Simulation summary

Zn on Hf's site near the interface of amorphous HfO2 on amorphous In3GaZn2O8, 2.5 Å into the amorphous HfO2 from interface 2, at a site bonded to 7 O
functional: HISS
remark: one site in one model; includes a wider rearrangement of the stack; involves a charge at which the stack's own anions bond to each other; the same calculation in HSE06 missed its lab check
thermodynamic charge-state transition energy (0/-2) measured from the valence band top of amorphous In₃GaZn₂O₈: 2.10 eV